crystal, space group, case, method, remark, result, experiment
lithium metaborate (LiBO₂), "P2₁, no. 4", -, r2SCAN meta-GGA, -, magnetic moment 0.00 Bohr magnetons per atom, -
MoRuB₄, "P-6m2, no. 187", (10-11) facet, r2SCAN meta-GGA, -, surface energy 2.86 J m⁻², -
TiW3O8, P63mc, "temperature: 300, grain: 50", "Boltzmann equation in PET-MAD, on a structure that the potential relaxed and DFT didn't", -, "mean lattice thermal conductivity κ_L at room temperature (BTE, machine learning potential) 12.10 W m⁻¹ K⁻¹; highest principal lattice thermal conductivity at room temperature from the Peierls–Boltzmann equation with a machine-learned force field 13.74 W m⁻¹ K⁻¹; phonon thermal conductivity κ_ph in the direction where it is lowest, from the Boltzmann equation with an ML potential at room temperature 8.82 W m⁻¹ K⁻¹; highest-to-lowest directional ratio of lattice thermal conductivity κ_l at room temperature obtained by solving the BTE with a machine learning potential (MLP) 1.56; mean lattice contribution to the thermal conductivity at room temperature with all elements monoisotopic (Boltzmann equation, machine-learnt potential) 12.27 W m⁻¹ K⁻¹; average fractional linewidth Γ/ω at room temperature from the phonon BTE with an ML potential 1.02 %", -
Li2Cu5S5, C2, (10-2) surface, r2SCAN meta-GGA, -, vacuum work function 5.23 eV, -
SrPb₂BiAuS₅, "Cm, no. 8", -, rev-vdW-DF2, -, density 6.75 g/cm³, -
zinc-blende ZnS, -, -, "HSE06, of the electrons alone, at long wavelengths", -, Δn 0.000; refractive index 2.265, "refractive index = 2.37 (zincblende, average index); ZnS (wurtzite, P63mc): size of the birefringence = 0.004 (single crystal, at 1400 nm)"
CaMgAlSiP, P3m1, -, r2SCAN meta-GGA, -, theoretical minimum direct band gap 1.89 eV, -
Ag₂CdSiTe₂Se₂, "C2, no. 5", (101) facet, r2SCAN+rVV10, -, surface energy 0.41 J m⁻², -
Sr₂AgCu₂V₃O₁₂, "Fddd, no. 70", -, r2SCAN+U, the magnetic order is undecided, maximum atomic magnetic moment μ_max 0.74 Bohr magnetons; net magnetization 0.00 T; FM stabilisation energy against the most favourable competing order -1 meV per magnetic atom, -
CaSb₂S₄, "C2/m, no. 12", -, r2SCAN+rVV10, -, magnetic moment 0.00 Bohr magnetons per atom, -
LiSAF (LiSrAlF₆), "P-31c, no. 163", -, r2SCAN meta-GGA, -, theoretical minimum direct band gap 8.38 eV, optical gap = 10.4 eV (optical absorption edge)
Hf₅Ge₃N, "P6₃/mcm, no. 193", (10-11) facet, r2SCAN meta-GGA, -, surface energy 1.99 J m⁻², -
post-perovskite CaPtO₃, -, temperature: 300, r2SCAN meta-GGA, -, lattice thermal conductivity κ_L in the c direction at room temperature from the phonon BTE with the r2SCAN functional 22.05 W m⁻¹ K⁻¹, -
Cd2GaF7, C2/m, -, r2SCAN meta-GGA, -, density 5.70 g/cm³; signed distance to the hull of all other phases (positive above) 80 meV per atom; cohesion energy 3.69 eV atom⁻¹, -
Cd2InSbS2, Imm2, (132) surface, r2SCAN meta-GGA, -, surface energy 0.40 J m⁻², -
silica (SiO₂), "C2/m, no. 12", -, r2SCAN meta-GGA, -, density 2.86 g/cm³; signed distance to the hull of all other phases (positive above) 21 meV per atom; cohesion energy 6.45 eV atom⁻¹, "SiO2 (phase not stated): density = 2.65 g/cm³ (crystalline), cohesive energy = 6.43 eV per atom (heats of formation)"